Simulation summary

Task: estimate the r2SCAN+rVV10 result for Mg7SnS6Se2 (P3m1).
Answer: hole eff. mass (directional harmonic avg.) 3.618 m_e